Simulation summary

Compound, Symmetry, Case, Functional, Calculated band-gap energy [eV]
La5YSb6, "C2/m, No. 12", -, HSE06, 0.00
LaCoAl, P21/c, "(010) surface, 8.8 Å film", HSE12, 0.00